CoSi2 (cobalt silicide) (Fm-3m, #225), antisite Co on the Si sublattice (CoSi) by RPBE + dilute-defect thermodynamics with r2SCAN vibrations (remark: not checked against measurements; the vibrations may not be converged with the k-points) -> log₁₀ of the thermal-equilibrium defect concentration per lattice site at 400 °C at exact stoichiometry -16.8, log10 of the equilibrium defect concentration per lattice site at 400 °C with 0.2 at.% excess Co -11.2, log10 of the equilibrium defect concentration per lattice site at 400 °C with 0.2 at.% excess Si -20.8
intermetallic Al5Mo (R-3c, #167), Al self-interstitial (Al_i), Al-Al split interstitial on the Al site, lowest-energy configuration found by RPBE + dilute-defect thermodynamics with r2SCAN vibrations (remark: not checked against measurements) -> log₁₀ of the thermal-equilibrium defect concentration per lattice site at 400 °C at exact stoichiometry -28.9, log10 of the equilibrium defect concentration per lattice site at 400 °C with 0.2 at.% excess Al -28.3, log10 of the equilibrium defect concentration per lattice site at 400 °C with 0.2 at.% excess Mo -30.9
intermetallic CuAl2 (I4/mcm, #140), antisite Al on the Cu sublattice (AlCu) by RPBE + dilute-defect thermodynamics with r2SCAN vibrations (remark: not checked against measurements) -> log₁₀ of the thermal-equilibrium defect concentration per lattice site at 400 °C at exact stoichiometry -4.0, log10 of the equilibrium defect concentration per lattice site at 400 °C with 0.2 at.% excess Al -2.7, log10 of the equilibrium defect concentration per lattice site at 400 °C with 0.2 at.% excess Cu -5.2
AuAl2 (Fm-3m), Au vacancy by PBEsol + dilute-defect thermodynamics with r2SCAN vibrations (remark: the same calculation in r2SCAN missed its lab check on diffusion in compounds) -> log₁₀ of the thermal-equilibrium defect concentration per lattice site at 400 °C at exact stoichiometry -12.4, log10 of the equilibrium defect concentration per lattice site at 400 °C with 0.2 at.% excess Al -7.9, log10 of the equilibrium defect concentration per lattice site at 400 °C with 0.2 at.% excess Au -17.0
intermetallic Al2La (Fd-3m, #227), missing La atom (VLa) by RPBE + dilute-defect thermodynamics with r2SCAN vibrations (remark: the same calculation in r2SCAN missed its lab check on diffusion in compounds) -> log₁₀ of the thermal-equilibrium defect concentration per lattice site at 400 °C at exact stoichiometry -10.0, log10 of the equilibrium defect concentration per lattice site at 400 °C with 0.2 at.% excess Al -4.6, log10 of the equilibrium defect concentration per lattice site at 400 °C with 0.2 at.% excess La -16.4
Ni5Al3 (Cmmm), Ni on Al's site, site of multiplicity 4 and symmetry m2m, with the a axis shorter than b by PBEsol + dilute-defect thermodynamics with r2SCAN vibrations (remark: not checked against measurements) -> log₁₀ of the thermal-equilibrium defect concentration per lattice site at 400 °C at exact stoichiometry -8.0, log10 of the equilibrium defect concentration per lattice site at 400 °C with 0.2 at.% excess Al -9.3, log10 of the equilibrium defect concentration per lattice site at 400 °C with 0.2 at.% excess Ni -6.7
PdAl (P213), Pd on Al's site by RPBE + dilute-defect thermodynamics with r2SCAN vibrations (remark: not checked against measurements) -> log₁₀ of the thermal-equilibrium defect concentration per lattice site at 400 °C at exact stoichiometry -9.9, log10 of the equilibrium defect concentration per lattice site at 400 °C with 0.2 at.% excess Al -17.1, log10 of the equilibrium defect concentration per lattice site at 400 °C with 0.2 at.% excess Pd -2.7
Al3Y (P63/mmc), Al on Y's site by PBEsol + dilute-defect thermodynamics with r2SCAN vibrations (remark: not checked against measurements) -> log₁₀ of the thermal-equilibrium defect concentration per lattice site at 400 °C at exact stoichiometry -11.5, log10 of the equilibrium defect concentration per lattice site at 400 °C with 0.2 at.% excess Al -2.7, log10 of the equilibrium defect concentration per lattice site at 400 °C with 0.2 at.% excess Y -24.9
intermetallic Al8Mo3 (C2/m, #12), missing Al atom (VAl), Wyckoff multiplicity 4, site symmetry m, lowest such form found, β = 101° by PBEsol + dilute-defect thermodynamics with r2SCAN vibrations (remark: the same calculation in r2SCAN missed its lab check on diffusion in compounds) -> log₁₀ of the thermal-equilibrium defect concentration per lattice site at 400 °C at exact stoichiometry -15.4, log10 of the equilibrium defect concentration per lattice site at 400 °C with 0.2 at.% excess Al -18.0, log10 of the equilibrium defect concentration per lattice site at 400 °C with 0.2 at.% excess Mo -12.8
Al3Ta (I4/mmm), Ta on Al's site, site of multiplicity 2 and symmetry 4/mmm, D022 structure by RPBE + dilute-defect thermodynamics with r2SCAN vibrations (remark: not checked against measurements) -> log₁₀ of the thermal-equilibrium defect concentration per lattice site at 400 °C at exact stoichiometry -8.3, log10 of the equilibrium defect concentration per lattice site at 400 °C with 0.2 at.% excess Al -15.7, log10 of the equilibrium defect concentration per lattice site at 400 °C with 0.2 at.% excess Ta -2.7
intermetallic HfAl (Cmcm, #63), antisite Al on the Hf sublattice (AlHf) by PBEsol + dilute-defect thermodynamics with r2SCAN vibrations (remark: not checked against measurements) -> log₁₀ of the thermal-equilibrium defect concentration per lattice site at 400 °C at exact stoichiometry -8.3, log10 of the equilibrium defect concentration per lattice site at 400 °C with 0.2 at.% excess Al -2.7, log10 of the equilibrium defect concentration per lattice site at 400 °C with 0.2 at.% excess Hf -14.0
intermetallic Al2Ti (Cmmm, #65), Al self-interstitial (Al_i), Al-Al split interstitial at Al site, oriented near ⟨100⟩, cell with a < b by PBEsol + dilute-defect thermodynamics with r2SCAN vibrations (remark: not checked against measurements) -> log₁₀ of the thermal-equilibrium defect concentration per lattice site at 400 °C at exact stoichiometry -27.6, log10 of the equilibrium defect concentration per lattice site at 400 °C with 0.2 at.% excess Al -25.8, log10 of the equilibrium defect concentration per lattice site at 400 °C with 0.2 at.% excess Ti -29.5